Computed values

Q: What does r2SCAN+U+rVV10 give for K3AgMn2Cl8 (potassium silver manganese chloride) [P-3m1, no. 164]?
A: The net spin moment is 0.0 μB/atom.

Task: estimate the r²SCAN result for Rh4Si3Sb [Pm, no. 6].
Answer: avg. Im ε_inter for λ from 800 to 2500 nm 8.4